formula, symmetry, system, method, remark, result
(101) tetragonal Sr7Bi3O2 surface, I4/mmm, terminated by SrO over Sr, r2SCAN+rVV10, -, workfunction 2.63 eV
(11-20) hexagonal Sc2Co12P7 surface, P-6, terminated by Sc (out of Sc2P) over CoP, r2SCAN meta-GGA, -, workfunction 3.74 eV
(100) monoclinic Y4Co4Ga surface, C2/m, terminated by Y over Y and Co, r2SCAN meta-GGA, -, surface energy per unit area 1.00 J m⁻²
(21-34) rhombohedral La6WO12 surface, R-3, terminated by 2 O over La6WO8, r2SCAN meta-GGA, -, theoretical surface gap 3.05 eV
In2UI4Cl2, C2/m, -, r2SCAN+rVV10, -, d_NN(U–Cl) 2.54 Å; d_NN(U–I) 3.04 Å; d_NN(In–I) 3.43 Å
(100) monoclinic SrCu(OH)4·H2O surface, P2/c, "terminated by H over O and H, from the bulk band edges", r2SCAN meta-GGA, -, ionization potential 4.07 eV
(010) monoclinic MgMnGe2O6 surface, C2/c, "terminated by MgO2 over MnGe2O2, from the bulk band edges", r2SCAN+U, -, ionization potential 5.67 eV
B1 BaO, -, O self-interstitial (O_i), HSE06 hybrid DFT, further charges may be stable, trap level E_t − E_v (0/-2) 2.25 eV; trap depth E_c − E_t (0/-2) 1.08 eV